Computed values

| Compound | Symmetry | System | Functional | Smallest titanium–nitrogen separation at maximum stress between atoms that were neighbours at zero strain [Å] | Length of the longest original Ti–N bond at the stress maximum [Å] | Smallest tungsten–nitrogen separation at maximum stress between atoms that were neighbours at zero strain [Å] | Length of the longest original W–N bond at the stress maximum [Å] |
|---|---|---|---|---|---|---|---|
| TiN | #225 | ordered substitutional alloy with W occupying 1/8 of the Ti sites, neutral Ti7WN8 cell of symmetry Fm-3m, in tension along [100], other stresses relaxed | r²SCAN | 2.05 | 2.45 | 2.11 | 2.37 |